Simulation summary

1. Li2MoO4 in P-1: r2SCAN density 3.08 g/cm³, energy above competing phases 21 meV/atom, cohesive energy 5.18 eV/atom [measured: Li2MoO4 (R-3): density = 3.03 g/cm³ (single crystal)]